compound; system; theory; force pulling the SiF fragment back toward the surface at 8.8 fs [eV/Å]; force pulling the SiF fragment back toward the surface at 19.3 fs [eV/Å]; force pulling the SiF fragment back toward the surface at 29.8 fs [eV/Å]; force pulling the SiF fragment back toward the surface at 44.8 fs [eV/Å]; force pulling the SiF fragment back toward the surface at 59.8 fs [eV/Å]; force pulling the SiF fragment back toward the surface at 79.3 fs [eV/Å]
Si(100)-(2×1), with one OH and one H on each dimer, and every OH on the same side of the row, then modified (OH replaced by F: 0.8 per nm²); recoil ejection of SiF from the surface, kick along the outward normal to the group SiF as a whole, which has 3 Si-Si bonds to the surface and whose Si lies 2.11 Å below the highest atom, 1.18 nm² cell at 0 K, one trajectory after a recoil of 8.701 eV; r2SCAN molecular dynamics; 3.40; 4.54; 2.84; 1.41; 1.14; 1.10